DFT results

Formula  Space group  System  observed  Functional  Remark  Result
AsBGaP  #156  -  -  r2SCAN  doubtful: the gap is so narrow that the bands may be crossed or inverted  calculated band gap Eg 0.08 eV
AgAl₃Co  #160  -  -  PBE  -  mass density 5.373 g/cc; unit-cell parameter a 2.839 Å; ⟨dNN⟩ (Co site, 12-fold coordination) 2.715 Å
BSc₃Sn  #221  -1% strain applied along the [111] axis  -  PET-OMat-S (machine-learned potential)  -  energy relative to the unstrained structure 0.941 meV atom⁻¹; σ (uniaxial, tension positive) -1.483 GPa
ordered Cd₀.₁Zn₀.₉  #38  biaxially strained by +1.5% in the (001) plane  -  WC  doubtful: the k-mesh, or the interpolation on it, may be too coarse  near-Fermi-level density of states (DOS, window half-width ≈ 0.2 eV) 0.251 states/eV per atom
GaN₇Sc₆  #71  -  -  PBE  -  calculated minimum direct energy gap 0.465 eV
Ga₂NP  #156  -  -  PBEsol  -  volume per atom 15.5 Å3/atom
AsBiW  #31  -  -  PW91  -  calculated band gap Eg 0.00 eV
GaP  -  -  bulk modulus = 88 GPa (zincblende)  PBE  -  bulk modulus 79 GPa
As₃Ga₂In  #156  biaxially strained by -0.8% in the (10-10) plane  -  GFN1-xTB (tight binding)  -  volume per atom 24.3 Å3/atom
AuBr  -  2D sheet  -  HSE06  -  electron affinity 3.03 eV
TaW  #65  -  -  PBE  -  volume per atom 17.0 Å3/atom
Al₈Cu₂Ni₅Rh  #65  -  -  PET-OMat-S (machine-learned potential)  -  bulk modulus 151 GPa